At the DFT-r2SCAN level, an O atom (bonded to 1 Ga and 3 Zn; 2.81 Å from the defect) at an O vacancy holding two H (charge 0; as two H on metals; the missing O was bonded to 4 Zn; nearest metals Zn at 2.0 Å, Zn at 2.1 Å, Zn at 2.4 Å, Zn at 2.8 Å and Zn at 2.9 Å) in amorphous Ga-Zn-O with Ga:Zn = 1:5 (remark: not checked against measurements; a learned potential made the glass; includes a lasting rearrangement of the glass; with the core hole its sign may differ) shows an O 1s binding energy shift in the initial-state approximation, relative to the O mean in the pristine film of 0.33 eV and a defect-induced initial-state shift in the O 1s binding energy of the same atom of 0.30 eV.
According to DFT-r2SCAN, an O atom (bonded to 3 In and 1 Ga; 2.83 Å from the defect) at interstitial H (charge -1; as H on metal; nearest metals In at 1.8 Å, In at 1.9 Å, In at 2.8 Å, Ga at 3.1 Å and In at 3.5 Å) in amorphous In-Ga-Zn oxide (In:Ga:Zn = 5:1:6) (remark: not checked against measurements; a learned potential made the glass; usually not the lowest form at this charge; includes a lasting rearrangement of the glass; without the cell's charged background, about 0.2 eV higher per unit of positive charge; with the core hole its sign may differ) has an O 1s binding energy shift in the initial-state approximation, relative to the O mean in the pristine film of -0.22 eV and a defect-induced initial-state shift in the O 1s binding energy of the same atom of -0.40 eV.
According to DFT-r2SCAN, an O atom (bonded to 2 Ga and 2 Zn; 2.81 Å from the defect) at an O vacancy holding one H (charge -1; as H on metal; the missing O was bonded to 2 Ga and 1 Zn; nearest metals Ga at 1.7 Å, Zn at 2.0 Å, Ga at 2.5 Å, Zn at 3.0 Å and Ga at 3.1 Å) in amorphous Ga-Zn oxide (Ga:Zn = 2:1) (remark: not checked against measurements; a learned potential made the glass; metals trap two of the electrons; without the cell's charged background, about 0.2 eV higher per unit of positive charge; with the core hole its sign may differ) has an O 1s binding energy shift in the initial-state approximation, relative to the O mean in the pristine film of -0.03 eV and a defect-induced initial-state shift in the O 1s binding energy of the same atom of -0.01 eV.
At the DFT-r2SCAN level, an O atom (neighbours Ga at 1.84 Å (which has 4 O), Ga at 1.93 Å (5 O), Zn at 2.02 Å (4 O); 2.47 Å from the defect) at an O vacancy with one H 2.4 Å away (charge -1; as H on metal; the missing O was bonded to 1 Ga and 2 Zn; the metals nearest to the vacant site are Ga at 1.4 Å, Zn at 1.6 Å, Zn at 1.7 Å, Ga at 3.3 Å and Ga at 3.4 Å) in amorphous Ga-Zn oxide (Ga:Zn = 1:1) (remark: not checked against measurements; a learned potential made the glass; metals trap two of the electrons; without the cell's charged background, about 0.2 eV higher per unit of positive charge; with the core hole its sign may differ) shows an O 1s binding energy shift in the initial-state approximation, relative to the O mean in the pristine film of -0.72 eV and a defect-induced initial-state shift in the O 1s binding energy of the same atom of -1.04 eV.